First-principles data

Crystal; Symmetry; Theory; Remark; Energy of mixing from W and Fe in the Im-3m structure [meV/atom]
FeW; Pm-3m; SCAN; doubtful: it includes the strain energy of another functional's geometry; 202.4